## rhombohedral Al3Ag3Ni in No. 160
EAM (force field) results
remark: without LO-TO splitting
maximum zone-center phonon frequency (no LO-TO splitting): 278 cm^-1